formula, case, functional, remark, computed electronic gap of the cell at k = 0 before the gas molecule enters [eV], computed supercell band gap at Γ with the unreacted molecule nearby [eV], computed Γ-point band gap of the cell at the transition state [eV], computed zone-center band gap of the reacted supercell [eV]
amorphous GeSe, "reaction Ge-Ge + HF → Ge-F + H-Ge of one molecule with one Ge-Ge bond, at one 2.53 Å bond picked as typical, with the attacked Ge bonded to 2 Se and 2 Ge, and the leaving Ge to 2 Se and 2 Ge at angles of 95°, 108° and 139° to the bond", PBE0-D3(BJ) on r2SCAN+rVV10 geometries, a learned potential made the glass, 1.99, 1.99, 1.68, 1.75